First-principles data

Crystal & Space group & Case & Functional & Result \\
\hline
Mo4Ti3Ta & Pmmm, No. 47 & - & HSE06 hybrid DFT & density of states within about 0.2 eV of the Fermi level 1.207 states/eV per atom \\
AlCo2FeC & P4/mmm, No. 123 & (100) plane strained biaxially by +2% & DFT (PBEsol) & density of states within about 0.2 eV of the Fermi level 0.638 states/eV per atom; spin polarisation near the Fermi level -29.67 %; largest spin moment on one atom 0.541 μB; energy relative to the unstrained cell 13.39 meV/atom; mean in-plane stress, positive in tension 10.35 GPa \\
TiZrAs & I4/mmm, No. 139 & - & PBEsol+SOC & density of states within about 0.2 eV of the Fermi level 0.549 states/eV per atom \\
Al2In2PSb3 & R3m, No. 160 & (0001) plane strained biaxially by -1% & DFT (PBEsol) & density of states within about 0.2 eV of the Fermi level 0.056 states/eV per atom; energy relative to the unstrained cell 1.926 meV/atom; mean in-plane stress, positive in tension -1.064 GPa \\
Si2Sn & P4/nmm, No. 129 & - & HSE06 hybrid DFT & density of states within about 0.2 eV of the Fermi level 0.173 states/eV per atom \\
Sc3AgAl2 & P4/mmm & on the lattice of Sc3CuAl2 & r2SCAN-L & density of states within about 0.2 eV of the Fermi level 0.620 states/eV per atom \\
Ir2MoTa & I-4m2, No. 119 & - & DFT (PBEsol) & density of states within about 0.2 eV of the Fermi level 0.870 states/eV per atom; mean Fermi velocity 4.152 10⁵ m/s; shear modulus (Hill average) 145.3 GPa; Young's modulus (Hill average) 377.7 GPa; elastic constant C11 453.1 GPa; elastic constant C12 272.3 GPa \\
In2ZrY2 & Immm, No. 71 & - & DFT (PBEsol) & density of states within about 0.2 eV of the Fermi level 1.091 states/eV per atom; shear modulus (Hill average) 34.27 GPa; Young's modulus (Hill average) 88.28 GPa; Drude plasma energy (mean over directions) 2.944 eV; resistivity times mean free path, ρλ (mean over directions) 17.23 10⁻¹⁶ Ω m²; Poisson's ratio (Hill average) 0.288 \\
Mn8N & Fm-3m, No. 225 & - & r2SCAN+SOC & density of states within about 0.2 eV of the Fermi level 0.928 states/eV per atom; largest spin moment on one atom 3.860 μB; largest orbital moment on one atom, in size 0.003 μB \\
Cu2Sb-type MnGeAl & P4/nmm & - & HSE12 & density of states within about 0.2 eV of the Fermi level 0.445 states/eV per atom \\
Zr3HfCN2 & Imm2, No. 44 & lattice fixed to that of HfNb3CN2 & r2SCAN meta-GGA & density of states within about 0.2 eV of the Fermi level 0.594 states/eV per atom \\
Ir2HfSc2 & P-3m1, No. 164 & - & HSE06 hybrid DFT & density of states within about 0.2 eV of the Fermi level 0.500 states/eV per atom \\
YPdAl2 & Cmcm & - & SCAN+rVV10 & density of states within about 0.2 eV of the Fermi level 0.419 states/eV per atom \\
CoPdSi & F-43m & on the lattice of IrPdSi & r2SCAN+rVV10 & density of states within about 0.2 eV of the Fermi level 0.550 states/eV per atom; mean Fermi velocity 4.945 10⁵ m/s; spin polarisation near the Fermi level -57.85 %; largest spin moment on one atom 0.557 μB \\
Ta6AlSi & Pm-3 & - & r2SCAN meta-GGA & density of states within about 0.2 eV of the Fermi level 1.184 states/eV per atom \\
NiCoIr2 & C2/m, No. 12 & under uniaxial strain of -0.75% in the [100] direction & DFT-LDA & density of states within about 0.2 eV of the Fermi level 1.518 states/eV per atom; mean Fermi velocity 3.035 10⁵ m/s; spin polarisation near the Fermi level -11.97 %; largest spin moment on one atom 1.350 μB \\
CuNi2Zr & I-4m2, No. 119 & - & DFT (PBEsol) & density of states within about 0.2 eV of the Fermi level 0.287 states/eV per atom; mean Fermi velocity 5.540 10⁵ m/s; shear modulus (Hill average) 69.07 GPa; Young's modulus (Hill average) 183.3 GPa; elastic constant C11 241.3 GPa; elastic constant C12 164.2 GPa \\
Ti2Nb2C3 & R3m, No. 160 & - & rev-vdW-DF2 & density of states within about 0.2 eV of the Fermi level 0.493 states/eV per atom \\
SnAuCu & F-43m, No. 216 & - & GAM & density of states within about 0.2 eV of the Fermi level 0.402 states/eV per atom; mean Fermi velocity 10.22 10⁵ m/s; Drude plasma energy (mean over directions) 7.091 eV; resistivity times mean free path, ρλ (mean over directions) 10.20 10⁻¹⁶ Ω m² \\
AlZnCu4 & C2/m, No. 12 & (100) plane strained biaxially by +1.5% & DFT (PBEsol) & density of states within about 0.2 eV of the Fermi level 0.274 states/eV per atom; energy relative to the unstrained cell 3.721 meV/atom; mean in-plane stress, positive in tension 3.240 GPa \\
Sn5SSe2Te2 & R3m & on the lattice of Ge5SSe2Te2 & r2SCAN meta-GGA & density of states within about 0.2 eV of the Fermi level 0.142 states/eV per atom \\
ZrS (zirconium monosulfide) & P4/nmm, No. 129 & (110) plane strained biaxially by +0.8% & DFT (PBEsol) & density of states within about 0.2 eV of the Fermi level 0.677 states/eV per atom; energy relative to the unstrained cell 2.409 meV/atom; mean in-plane stress, positive in tension 2.616 GPa \\
CuMoTiZr & F-43m, No. 216 & - & HISS & density of states within about 0.2 eV of the Fermi level 0.620 states/eV per atom; mean Fermi velocity 4.159 10⁵ m/s \\
Rh2LaB2O & I4/mmm, No. 139 & - & HSE06 hybrid DFT & density of states within about 0.2 eV of the Fermi level 0.279 states/eV per atom \\